DFT results

Formula	System	Theory	Remark	Quadrupole coupling C_Q of ⁷¹Ga [MHz]	Field-gradient asymmetry η
low-density a-InGaZnO4 (ρ = 5.24 g/cm³)	Ga atom (bonded to 4 O; 3.80 Å from the defect) at an O vacancy holding one H (charge -1; as H on metal; the missing O was bonded to 1 Ga and 2 Zn; nearest metals Zn at 1.3 Å, Zn at 1.6 Å, Ga at 1.7 Å, In at 3.1 Å and Zn at 3.5 Å)	r²SCAN	such values missed their lab check; a learned potential made the glass; metals trap two of the electrons, and in HSE06 such forms are almost never as stable as charge +1	-19.7	0.76